First-principles data

The (010) face of La$_{3}$GaSi (space group P2$_{1}$/m, #11) (d$_{slab}$ = 4.9 Å) was studied in DFT-HSE06 (remark: doubtful: it includes the strain energy of another functional's geometry), where its E$_{surf}$ equals 0.85 J m⁻².

Within DFT (LDA), the (010) surface of BaAs3 (space group P21/c) (11.7 Å film) (remark: doubtful: it includes the strain energy of another functional's geometry) is found to have an E$_{surf}$ of 0.57 J m⁻².

Within DFT-r2SCAN, the (100) surface of SrTeF6 (space group C2/m) (13.4 Å film) is found to have an E$_{surf}$ of 0.15 J m⁻².

Within DFT-HSE06, the (110) face of Zr$_{5}$Ru$_{4}$Cu (space group P4/mmm, #123) (d$_{slab}$ = 9.1 Å) (remark: doubtful: it includes the strain energy of another functional's geometry) is found to have an E$_{surf}$ of 2.19 J m⁻².

Within r2SCAN+D4, the (100) surface of Ba4SbBiO (space group I4mm) (13.0 Å film) is found to have an E$_{surf}$ of 0.68 J m⁻².

The (100) face of In$_{4}$GaP$_{5}$ (space group I$\bar{4}$m2, #119) (d$_{slab}$ = 4.1 Å) was studied in r2SCAN+D3(BJ), where its E$_{surf}$ equals 0.72 J m⁻².

Within DFT-PBEsol, the (11$\bar{2}$0) face of Sn$_{3}$Ge$_{4}$C (space group P3m1, #156) (d$_{slab}$ = 8.1 Å) is found to have an E$_{surf}$ of 0.61 J m⁻².

Within DFT (LDA), the (110) surface of IrRhGe4 (space group I41/amd) (4.2 Å film) (remark: doubtful: it includes the strain energy of another functional's geometry) is found to have an E$_{surf}$ of 1.30 J m⁻².

The (11$\bar{2}$0) face of Cd$_{2}$ZnSe$_{3}$ (space group P3m1, #156) (d$_{slab}$ = 10.5 Å) was studied in DFT-PBEsol, where its E$_{surf}$ equals 0.32 J m⁻².

The (100) surface of CoPt3 (space group I4/mmm) (3.8 Å film) was studied in DFT-HSE06 (remark: doubtful: it includes the strain energy of another functional's geometry), where its E$_{surf}$ equals 1.88 J m⁻².

The (100) face of MoNi$_{2}$Si$_{2}$ (space group P4/mbm, #127) (d$_{slab}$ = 13.4 Å) was studied in HISS (remark: doubtful: it includes the strain energy of another functional's geometry), where its E$_{surf}$ equals 2.80 J m⁻².

The (11$\bar{2}$0) face of Ca$_{2}$NBr (space group R$\bar{3}$m, #166) (d$_{slab}$ = 7.3 Å) was studied in DFT (LDA) (remark: doubtful: it includes the strain energy of another functional's geometry), where its E$_{surf}$ equals 0.95 J m⁻².

The (0001) face of Co$_{3}$PtNi$_{3}$ (space group P6$_{3}$/m, #176) (d$_{slab}$ = 6.1 Å) was studied in r2SCAN+rVV10 (remark: doubtful: it includes the strain energy of another functional's geometry), where its E$_{surf}$ equals 2.38 J m⁻².

Within DFT-HSE06, the (10$\bar{1}$0) face of Cu$_{5}$Al (space group P$\bar{6}$2m, #189) (d$_{slab}$ = 11.5 Å) (remark: doubtful: it includes the strain energy of another functional's geometry) is found to have an E$_{surf}$ of 1.57 J m⁻².

Within r2SCAN+rVV10, the (10$\bar{1}$0) face of La$_{2}$Cu$_{3}$Si (space group P6$_{3}$/mmc, #194) (d$_{slab}$ = 4.8 Å) is found to have an E$_{surf}$ of 1.20 J m⁻².

Within DFT-HSE06, the (101) face of CaNi$_{4}$Sn$_{2}$ (space group I4/mcm, #140) (d$_{slab}$ = 10.9 Å) (remark: doubtful: it includes the strain energy of another functional's geometry) is found to have an E$_{surf}$ of 1.35 J m⁻².